First-principles data

perovskite neodymium scandate
functional: r²SCAN+rVV10 with PBEsol's Born charges and ε∞
static dielectric constant (at 0 K): 23.9

amorphous Al2O3 with 7.2 OH per nm², reaction [C3H7O]* + MoO2Cl2 → Cl* + [C3H7O]MoO2Cl at a full inhibitor layer of isopropanol (bound by iPrOH + OH* → C3H7O* + H2O; 3.6 per nm²), 1.11 nm² cell
functional: ωB97M-V//r²SCAN+rVV10
remark: not checked against measurements; one patch of a glass that a learned potential made; the slab has a lower form
reaction energy between isolated reactants and isolated products: 0.24 eV

silicon, substitutional N (NSi)
functional: hybrid DFT (HSE06)
remark: this method missed its lab check
charge-state transition level (0/+1) referenced to the VBM: 0.38 eV
charge-state transition level (0/+1) under the CBM: 0.76 eV
charge-state transition level (−1/0) referenced to the VBM: 0.92 eV
charge-state transition level (−1/0) under the CBM: 0.22 eV
experiment: Si (Fd-3m): defect level below the conduction band = 0.19 eV (for N, donor, off-center substitutional), defect level below the conduction band = 0.19 eV (for N, donor)

dissociative (e,2e) reaction of gas-phase HfOI₂ leading to neutral HfI₂ and the O⁺ ion
functional: PBE0-D3(BJ)//ωB97X-D3(BJ)
remark: not checked against measurements
thermochemical threshold Eth(0 K): 21.20 eV

alpha-quartz silicon dioxide [P3₂21, #154], Cr-for-Si substitution (CrSi), net magnetization 2 μB (q = 0), 3 μB (q = -1)
functional: DFT (r2SCAN)
remark: such energies were too low in their lab check
vertical transition energy for radiative electron capture, initial charge state 0: 0.91 eV
vertical absorption energy for exciting an electron from the defect at charge -1 to the conduction band: 3.91 eV
photon energy of vertical emission on hole capture at charge -1, if radiative: 2.69 eV
vertical absorption energy for exciting a valence band electron to the defect at charge 0: 5.69 eV

CHCHCHCHCC + O → CCHCHCHCC + OH reaction with all species adsorbed on Cu(111)
functional: harmonic transition-state theory on r²SCAN+rVV10//rev-vdW-DF2
remark: the same calculation in rev-vdW-DF2 missed its lab check on barriers
common logarithm of the rate constant of the forward reaction in s⁻¹ per site, at 200 °C and unit coverages: 4.2
common logarithm of the rate constant of the forward reaction in s⁻¹ per site, at 300 °C and unit coverages: 5.8
common logarithm of the rate constant of the forward reaction in s⁻¹ per site, at 400 °C and unit coverages: 7.0
log10 kb (s⁻¹ per site, unit coverages) at 300 °C: 1.6

zirconium disilicide [Cmcm, #63], off-center O on the Si site, Si site, Wyckoff 4c, nearest neighbor Si, dNN = 2.60 Å
functional: r²SCAN + defect scattering theory
remark: not checked against measurements
direction-averaged residual resistivity per atomic percent in the dilute limit: 49.2 μΩ cm per at.%
specific residual resistivity along the a axis (dilute limit): 28.5 μΩ cm per at.%
specific residual resistivity along the b axis (dilute limit): 99.8 μΩ cm per at.%
c-axis residual resistivity per atomic percent in the dilute limit: 19.4 μΩ cm per at.%

ferroelectric orthorhombic zirconium dioxide, La-for-Zr substitution (LaZr), Δμi = 0 for all elements, relative to the elemental phases
functional: hybrid DFT (HSE06)
remark: a hybrid suits this metal reservoir poorly; not checked against measurements
formation energy with the Fermi level at midgap: 1.65 eV
lowest-formation-energy charge state at midgap: -1 e
defect formation energy at the valence band maximum (q = +1): 2.45 eV
defect formation energy at the valence band maximum (q = -1): 4.41 eV

nickel monoaluminide [Pm3̄m, #221], fluorine trapped by the nickel vacancy, F coordinated by 2 Al
functional: r²SCAN+rVV10 on rescaled r²SCAN geometries
remark: not checked against measurements
interstitial F–vacancy binding energy without zero-point correction (positive = attractive): 2.06 eV
F–vacancy binding energy (relative to interstitial F, positive for attraction, with r2SCAN ZPE correction): 2.08 eV

the gas-phase dissociation Ga(NH3)⁺ → Ga + NH3⁺
functional: ωB97M-V//ωB97X-D3(BJ)
remark: not checked against measurements
E_diss at 0 K: 5.51 eV

anatase phase of TiO₂, (100) film at -2% biaxial strain, space group Imma, the ideal anatase cell's axes
functional: DFT (LDA)
remark: not checked against measurements
a-axis lattice constant: 3.803 Å
unit-cell dimension b: 3.667 Å
lattice parameter c: 9.272 Å
formula-unit volume: 32.33 Å^3

V_Si defect near SiO₂-covered Si(001) (model 3), Δz = 4.8 Å into Si from interface 2, site with coordination 4 (all Si)
functional: HISS
remark: one site in one model; one charge is only metastable; a nearby site is lower; a lower state of another sort isn't counted; the defect moves or rebonds away from this site; the carrier is trapped on other atoms nearby; not converged with the cell's size; the same calculation in HSE06 missed its lab check
energy of the -1/-2 charge transition level above the valence-band maximum of silicon: 1.59 eV

gas-phase reaction GeMe3(NEt2) → GeHMe3 + EtN=CHMe
functional: transition-state theory on r²SCAN-D4//PBE0-D3(BJ)
remark: not checked against measurements
log10 of the first-order rate coefficient at the high-pressure limit, in s⁻¹, at 200 °C: -19.2
log10 of the first-order rate coefficient at the high-pressure limit, in s⁻¹, at 300 °C: -13.5
log10 of the first-order rate coefficient at the high-pressure limit, in s⁻¹, at 400 °C: -9.5

Al-doped m-HfO₂ (P21/c), 6.25 cat% Al, with 1.56% compensating O vacancies, in-plane lattice fixed to the polar phase's (001) plane at 0% biaxial strain, most stable orientation of this phase, one Hf₃₀Al₂O₆₃ special quasirandom structure
functional: DFT (r2SCAN)
remark: not checked against measurements
mean strain-clamped static permittivity, electronic plus ionic: 17.4
static relative permittivity perpendicular to the film plane, strain held fixed, long axis along the normal and twofold axis lying in the plane: 14.9
average ion-clamped dielectric constant ε∞: 4.47
lowest eigenvalue of the clamped static dielectric tensor: 14.6
intermediate principal low-frequency dielectric constant at constant strain, ionic plus electronic: 18.4
highest principal static k value at fixed strain: 19.2

amorphous InGaZnO4, O atom (bonded to 1 In, 1 Ga and 1 Zn; 2.61 Å from the defect) at an O vacancy holding two H (charge +2; as one H on metal and a hydroxyl; the missing O was bonded to 2 In, 1 Ga and 1 Zn; nearest metals In at 2.0 Å, Zn at 2.1 Å, Ga at 2.3 Å, In at 2.8 Å and Zn at 3.2 Å)
functional: DFT (r2SCAN)
remark: not checked against measurements; a learned potential made the glass; without the cell's charged background, about 0.2 eV higher per unit of positive charge; with the core hole its sign may differ
initial-state O 1s core-level shift (CLS) from the mean O binding energy in the defect-free film: 0.03 eV
initial-state chemical shift of the O 1s XPS binding energy from the same atom's defect-free value: 0.64 eV

gaseous Mo(NtBu)(NMe2)2, name: (tert-butylimido)bis(dimethylamido)molybdenum
functional: binary-encounter-Bethe (BEB) theory on Hartree-Fock orbitals with an ωB97M-V threshold
remark: not checked against measurements; Hartree-Fock's electronic state may differ from DFT's; a ground state's spin is unsure
σ_max (total electron-impact ionization): 33.9 Å²
energy of the electron-impact ionisation cross-section maximum: 74 eV

gaseous SiEtCl2⁻, singlet, anion of: dichloro(ethyl)silicon
functional: ωB97X-D3(BJ)
zero-point energy: 1.855 eV

β-silicon nitride, B–Ge defect pair (BSi–GeSi), charge -1, atom: B with 4 N at 1.58 to 1.64 Å, part of the defect
functional: PBEsol ΔSCF on r²SCAN geometries
remark: such values missed their lab check, which had only other elements
B 1s BE shift referenced to the boron-on-silicon defect with charge -1: -0.03 eV

amorphous ternary oxide containing indium and gallium in a mole ratio of 1 to 1, In atom (bonded to 5 O and 1 H; to 6 O without the defect; 1.95 Å from the defect) at an O vacancy holding two H (charge +2; as one H on metal and a hydroxyl; the missing O was bonded to 1 In and 2 Ga; nearest metals In at 2.0 Å, Ga at 2.2 Å, Ga at 2.2 Å, Ga at 3.2 Å and In at 3.3 Å)
functional: DFT (r2SCAN)
remark: such values missed their lab check, which had only other elements; a learned potential made the glass; the structure isn't a minimum in HSE06
C_Q(¹¹⁵In): 137 MHz
η (EFG): 0.66

zinc(II) oxide, F–vacancy defect pair (FO–VO), charge +1, atom: F with 4 Zn at 2.14 to 2.32 Å, part of the defect
functional: r²SCAN ΔSCF
remark: such values missed their lab check, which had only other elements
F 1s BE shift referenced to the fluorine-on-oxygen defect with charge +1: -0.19 eV
initial-state contribution to the F 1s core-level shift relative to substitutional F on the O site in charge state +1: -0.14 eV
final-state contribution to the F 1s core-level shift relative to F on the O site in charge state +1: -0.05 eV

*CO₂ → *CO + *O over Ru(101̄1)
functional: harmonic transition-state theory on optB88-vdW//rev-vdW-DF2
remark: the same calculation in rev-vdW-DF2 missed its lab check on barriers
200 °C forward rate constant, log10(k/s⁻¹): 11.8
300 °C forward rate constant, log10(k/s⁻¹): 12.1
400 °C forward rate constant, log10(k/s⁻¹): 12.4
log10 kb (s⁻¹ per site, unit coverages) at 300 °C: 0.1
common logarithm of the reaction probability per molecule striking the surface from the gas at 300 °C: 0.0

oxygen interstitial in the subsurface region of tetragonal WSi₂(112) (Si-terminated), weakest-bound O at 4.8 atoms/nm² (4/cell), most stable subsurface site at depth ≤ 2.15 Å, others still adsorbed
functional: r²SCAN+rVV10 on rescaled rev-vdW-DF2 geometries
remark: the same calculation in rev-vdW-DF2 missed its lab check on pure metals
energy difference ΔE with respect to O at the surface adsorption site: 2.54 eV

gaseous RuS3, name: ruthenium trisulfide
functional: PBE0-D3(BJ)//ωB97X-D3(BJ)
remark: not checked against measurements; the double hybrid and the other functionals disagree
adiabatic IP (cation undergoes rearrangement): 8.13 eV
EA (adiabatic): 3.13 eV
vertical electron detachment energy of the anion: 3.15 eV

gas-phase reaction TaBr5 + SiH4 → TaHBr4 + SiH3Br
functional: transition-state theory on ωB97M-V//PBE0-D3(BJ)
remark: not checked against measurements
log10 of the reaction frequency per molecule (s⁻¹) in 100 Pa of co-reactant at 200 °C: -4.9
log10 of the reaction frequency per molecule (s⁻¹) in 100 Pa of co-reactant at 300 °C: -3.5
log10 of the reaction frequency per molecule (s⁻¹) in 100 Pa of co-reactant at 400 °C: -2.6

bare RuAl(110), Cl atom (bonded to Al and 2 Ru of the surface) of reacted SiH3Cl (split into SiH (on Ru), 2 × H (on Ru) and Cl (on Al and Ru)), coverage 1.00 per nm²
functional: PBEsol ΔSCF on r²SCAN+rVV10 geometries
remark: its lab check passed, but had no case like this; other products may be lower
Cl 2p3/2 binding energy (referenced to the Fermi level, calibrated to one measured line): 198.98 eV

added Au atom in a-Ta₅₀C₂₅N₂₅, initial guess: largest voids, structure relaxed, mean across sites
functional: PBEsol on r²SCAN geometries
remark: the same calculation in r2SCAN missed its lab check; a learned potential made the glass; other atoms move most in some hops; single hops understate the barrier to diffusion
lowest barrier for a single hop: 2.01 eV
E_sol at the saddle point of the easiest hop, referenced to bulk Au: 3.15 eV

fluorosilicate glass (SiOF) with 7% F (modelled as Si36F8O68), reaction Si-F + H2 → Si-H + HF of one molecule with one Si-F bond, at one 1.59 Å bond picked for a low transition state, with the attacked Si bonded to F at 1.59, O at 1.61, O at 1.61 and O at 1.61 Å, and the leaving F to 1 Si
functional: PBE0-D3(BJ) on r²SCAN+rVV10 geometries
remark: barely checked against measurements; the glass is a bond-switching model; probably about 0.2 eV too low, to judge by coupled cluster on molecules
transition-state energy relative to the gas-phase molecule and pristine glass: 2.51 eV
barrier height from the molecule's lowest-energy configuration adjacent to the bond: 2.63 eV

Si2N2O [Cmc21], B on Si's site next to a vacancy of O, charge 0, spin 1/2, about C1 symmetry, nucleus: Si with 3 N at 1.73 to 1.74 Å, with the most spin
functional: DD-PBE0 on HSE06 geometries
atomic spin population (Voronoi partitioning): 0.657 electrons

wurtzite GaN alloyed with Sc at 25% of the cation sites, (0001) film, -2% biaxial strain, one Ga₃₆Sc₁₂N₄₈ SQS, single-domain
functional: DFT-PBEsol
remark: the same calculation in r2SCAN+rVV10 missed its lab check
clamped-film piezoelectric coefficient d33,f along the film normal: 3.07 pm/V

gas-phase dissociation Rh(iPr-amd)(CO)2 → Rh(CO)2 + iPr-amd, iPr-amd: N,N'-diisopropylacetamidinato
functional: PBE0-D3(BJ)//ωB97X-D3(BJ)
remark: not checked against measurements
bond dissociation energy (BDE) at 0 K: 3.89 eV

OSG (SiCOH) with two methyl groups per three Si atoms (modeled as Si₂₇C₁₈O₄₅H₅₄), reaction Si-O + H2 → Si-H + H-O of one molecule with one Si-O bond, in the transition state, for a 1.64 Å bond chosen as representative, where the Si under attack is bound to 3 O and 1 C and the departing O to 2 Si at 134° to the bond
functional: r²SCAN+rVV10
remark: the glass is a bond-switching model
net Bader charge of the silicon atom under attack: 3.07 e
Bader effective charge of the departing O atom: -1.52 e
Bader charge of the molecule's attacking hydrogen: -0.63 e
net atomic charge of the transferred H from Bader analysis: 0.57 e

Co(CH3C(O)CHC(CH2)O)(acac) adsorbed on Si-terminated CoSi2(111), acac: acetylacetonate
functional: rev-vdW-DF2
longest intra-adsorbate C-O bond length: 1.35 Å
longest intra-adsorbate Co-O bond length: 2.08 Å